Calculated properties

- orthorhombic MgBeGeO4 [Pnma], neutral V_O center: r2SCANh M_tot(with vacancy) − M_tot(pristine) 0.00 μ_B
- triclinic BeTh4Zr2Cl12 [P-1], neutral V_Cl center: r2SCAN+rVV10 M_tot(with vacancy) − M_tot(pristine) 1 μ_B
- cubic Ag24Cd7O32 [I23], neutral V_O center: r²SCAN M_tot(with vacancy) − M_tot(pristine) 0.00 μ_B
- rhombohedral HfVO3 [R-3], neutral Vac_O center: r²SCAN M_tot(with vacancy) − M_tot(pristine) 0.00 μ_B
- Ti2InN [P63/mmc], neutral In vacancy: r²SCAN M_tot(with vacancy) − M_tot(pristine) 0.00 μ_B
- monoclinic KBaTi4Si8O24 [C2/m], neutral V_O center: r²SCAN M_tot(with vacancy) − M_tot(pristine) -2 μ_B
- orthorhombic Pb5ZrTi4O15 [Cmm2], neutral V_O center: r²SCAN (remark: unsure) M_tot(with vacancy) − M_tot(pristine) 0.00 μ_B
- Sr4SnTeSe [I212121], neutral Se vacancy: r2SCAN+rVV10 M_tot(with vacancy) − M_tot(pristine) 0.00 μ_B
- rhombohedral La2MgGeO6 [R-3], neutral V_O center: r²SCAN M_tot(with vacancy) − M_tot(pristine) 0.00 μ_B
- rhombohedral CsBa7Ir12O36(O2) [R3], neutral V_O center: r²SCAN M_tot(with vacancy) − M_tot(pristine) 0.10 μ_B
- NaBiS2 [I41/amd], neutral Bi vacancy: r2SCAN+rVV10 M_tot(with vacancy) − M_tot(pristine) 0.60 μ_B
- monoclinic ordered In0.5Ga0.5F2 [P2_1/c], neutral V_In center: r²SCAN M_tot(with vacancy) − M_tot(pristine) 0.00 μ_B
- alpha-V2O5 [Pmmn], neutral V vacancy: r²SCAN M_tot(with vacancy) − M_tot(pristine) 1 μ_B
- monoclinic Li3Mn3O8 [C2/c], neutral V_O center: r²SCAN M_tot(with vacancy) − M_tot(pristine) 2 μ_B
- cubic BaSnO3 [Pm-3m], neutral O vacancy: r²SCAN M_tot(with vacancy) − M_tot(pristine) 0.00 μ_B
- tetragonal MnCrN2 [P4/mmm], neutral V_N center: r²SCAN M_tot(with vacancy) − M_tot(pristine) 0.05 μ_B